Computed values

Y5Co19P12 (P-62m, no. 189) by r²SCAN → net magnetic moment 0.25 μB/atom